Calculated properties

HSE06 (partly with r2SCAN force constants) + T-matrix and Boltzmann transport run on ZnInGaO4 (IGZO) (R3m, #160), barium atom occupying an indium lattice site, ordered model, charge -1, no free-carrier scattering, averaged over directions (remark: the same calculation in r2SCAN missed its lab check on dopants that give free carriers; the defect's scattering is probably a little low; the real, disordered material conducts heat much less well) finished: critical defect concentration for a 10% drop in κ_L at 300 K = 3.1e+19 cm⁻³, critical defect concentration for a 50% drop in κ_L at 300 K = 8.6e+20 cm⁻³
HSE06 (partly with r2SCAN force constants) + T-matrix and Boltzmann transport run on zinc-blende InAs (F-43m), Au on In's site, neutral, 2 unpaired electrons (remark: the same calculation in r2SCAN missed its lab check; leaves out scattering by the defect's spin or reorientation; from a small supercell, whose images affect the defect strongly) finished: critical defect concentration for a 10% drop in κ_L at 300 K = 1.2e+18 cm⁻³, critical defect concentration for a 50% drop in κ_L at 300 K = 2.9e+19 cm⁻³
HSE06 (partly with r2SCAN force constants) + T-matrix and Boltzmann transport run on zinc-blende ZnSe (F-43m), P on Zn's site, charge +1, no free-carrier scattering (remark: the same calculation in r2SCAN missed its lab check on dopants that give free carriers; the defect's scattering is probably a little low; from a small supercell, whose images affect the defect strongly; rough, as an atom is too loosely held to be harmonic) finished: critical defect concentration for a 10% drop in κ_L at 300 K = 1.9e+18 cm⁻³, critical defect concentration for a 50% drop in κ_L at 300 K = 5.7e+19 cm⁻³
PBEsol (partly with r2SCAN force constants) + T-matrix and Boltzmann transport run on zinc-blende GaAs (F-43m), interstitial B, charge -1, no free-carrier scattering (remark: the same calculation in r2SCAN missed its lab check on dopants that give free carriers; the defect's scattering is probably a little low; from a small supercell, whose images affect the defect strongly) finished: critical defect concentration for a 10% drop in κ_L at 300 K = 2.8e+18 cm⁻³, critical defect concentration for a 50% drop in κ_L at 300 K = 4.4e+19 cm⁻³
HSE06 (partly with r2SCAN force constants) + T-matrix and Boltzmann transport run on wurtzite gallium mononitride, boron interstitial defect, charge +1, no free-carrier scattering, averaged over directions (remark: the same calculation in r2SCAN missed its lab check on dopants that give free carriers; the defect's scattering is probably a little low) finished: critical defect concentration for a 10% drop in κ_L at 300 K = 8.2e+18 cm⁻³, critical defect concentration for a 50% drop in κ_L at 300 K = 1.2e+20 cm⁻³
r2SCAN + T-matrix and Boltzmann transport run on rutile tin(IV) oxide, nickel interstitial defect, charge +2, 2 unpaired electrons, no free-carrier scattering, averaged over directions (remark: this method missed its lab check on dopants that give free carriers; the defect's scattering is probably a little low; leaves out scattering by the defect's spin or reorientation) finished: critical defect concentration for a 10% drop in κ_L at 300 K = 2.1e+19 cm⁻³, critical defect concentration for a 50% drop in κ_L at 300 K = 3.1e+20 cm⁻³
r2SCAN + T-matrix and Boltzmann transport run on wurtzite AlN (P63mc), interstitial Ru, charge +2, no free-carrier scattering, averaged over directions (remark: this method missed its lab check on dopants that give free carriers; the defect's scattering is probably a little low) finished: critical defect concentration for a 10% drop in κ_L at 300 K = 3.4e+18 cm⁻³, critical defect concentration for a 50% drop in κ_L at 300 K = 4.2e+19 cm⁻³
HSE06 (partly with r2SCAN force constants) + T-matrix and Boltzmann transport run on zinc-blende AlP (F-43m), B on P's site, neutral, 2 unpaired electrons (remark: the same calculation in r2SCAN missed its lab check; leaves out scattering by the defect's spin or reorientation; rough, as its electronic state depends on the k-points; rough, as an atom is too loosely held to be harmonic) finished: critical defect concentration for a 10% drop in κ_L at 300 K = 2.2e+18 cm⁻³, critical defect concentration for a 50% drop in κ_L at 300 K = 4.6e+19 cm⁻³